Compound & Space group & Case & Method & Remark & Result \\
\hline
ScAlO3 perovskite & - & native oxygen interstitial & r2SCAN with HSE06 band edges & further charges may be stable & ZPL position for electron capture by a center of charge -1 3.46 eV; relaxation energy E_rel (electron capture, initial charge -1) 1.83 eV; average phonon energy ⟨ħω⟩ for electron trapping at a defect of charge -1 76 meV; HR factor S, lower limit (e⁻ capture, charge state -1) 24.0; classical electron capture barrier for charge state -1 0.36 eV; free-to-bound emission peak (radiative electron capture, initial q = -1) 1.62 eV \\
K2AlF5 & P4/mmm & (110) surface, ending in half a plane of K over F, from the bulk band edges & HSE & - & conduction band minimum below the vacuum level -1.60 eV \\
trigonal BaZn2F6 (11-20) surface & #162 & 2 F termination above F, from the bulk band edges & r²SCAN & - & VBM depth below vacuum 7.79 eV \\
orthorhombic Ca3Sn2O7 (110) surface & #36 & O (out of CaO) termination above Ca (out of CaO) and SnO2 & r²SCAN & - & occupied surface-state energy referenced to the valence band top 0.32 eV; unoccupied surface-state position below the conduction band edge 0.44 eV; mean in-plane tensile surface stress 1.0 N/m \\